Computed values

| Formula | System | Theory | Remark | d_min(Al_molecule–Co_surface) [Å] | d_min(C_molecule–Co_surface) [Å] | Relative lengthening of the molecule's most elongated Al-C bond upon adsorption [%] |
|---|---|---|---|---|---|---|
| clean cobalt (0001) surface | trimethylaluminium adsorbed, 0.84 nm² cell | r2SCAN+rVV10 | a lower, reacted state exists; the adsorbed molecule has a nearly broken bond | 2.45 | 2.11 | 27 |